Ge1 La4 Sb1, (001) slab, ~9 Å thick, indexed on the ordered crystal's axes, outermost Sb replaced by As
functional: vdW-DF3-opt2
vacuum work function: 3.50 eV

PdAg (space group P-6m2), (11-20) surface, 7.0 Å film
functional: optB88-vdW
vacuum work function: 4.70 eV

tetragonal Pt$_2$Cu intermetallic (space group I4/mmm), (001) facet, 5.6 Å thick film
functional: r²SCAN
vacuum work function: 5.77 eV

Cs2BiF6 (space group Fm-3m), (110) surface, 9.9 Å film
functional: r²SCAN
vacuum work function: 5.79 eV

tetragonal Sc$_4$Co intermetallic (space group I4/m), (101) facet, 5.9 Å thick film
functional: HSE06
vacuum work function: 3.39 eV

orthorhombic CaCoGa$_4$ intermetallic (space group Pmma), (001) facet, 13.5 Å thick film
functional: SG4
vacuum work function: 3.05 eV

Zn2In2S5 (space group R3m), sheet, 2 layers
functional: r²SCAN+SOC
remark: doubtful
vacuum work function: 3.50 eV

AgCu3In (space group P-1), (001) surface, 12.1 Å film
functional: PBEsol
vacuum work function: 4.34 eV